DFT results

r2SCAN+rVV10 predicts that hexagonal NbN(10-10)/Ag(100) has a W_sep of 1.79 J/m2, a smallest cross-interface atomic separation of 2.27 Å and a work function of NbN minus that of Ag of 1.39 eV.
r2SCAN+rVV10 predicts that Co2Al9(101)/Cu2HgSiSe4(110) (remark: this method failed a lab check: work of separation) has a W_sep of 1.08 J/m2.
Experiment gives Cu on ZrO2 a work of adhesion of 0.65 J/m² (liquid metal). r2SCAN+rVV10 predicts that Cu(001) on top of ZrO2(001) (tetragonal zirconia type) (remark: this method failed a lab check: a work of adhesion's change between two substrates) has a W_sep of 1.03 J/m2, a work of adhesion (limited to the metal's work of cohesion) of 1.03 J/m2 and a Young contact angle θY of 119 degrees.
r2SCAN+rVV10 gives Ba3Nb2O8(01-12)/MnSe(100) a W_sep of 0.77 J/m2, a smallest cross-interface atomic separation of 2.09 Å and an interfacial dipole energy of -1.98 eV.